Q: What does transition-state theory on optB88-vdW//r2SCAN+rVV10 (no better than guessing on published processes) give for the initial uptake of bis(ethylcyclopentadienyl)ruthenium with no inhibitor on bare WC(0001), ending in W versus methylated amorphous SiO2 (a model of SiOCH), with 2.8 Si-CH3 and 1.4 OH per nm² (precursor gas at 10 Pa) (remark: r2SCAN+rVV10 missed its lab check on sticking probabilities; first steps on ideal surfaces, not a film's selectivity; one patch of a glass that a learned potential made; the slab may have a lower form; this approach missed its lab check on selectivity; uptake on SiOCH may be too high; uptake on WC(0001) may be too high)?
A: The log10 of the uptake rate on WC(0001) over that on SiOCH (250 °C) is 14.7 and the log10 of the uptake rate on WC(0001) over that on SiOCH (350 °C) is 12.4.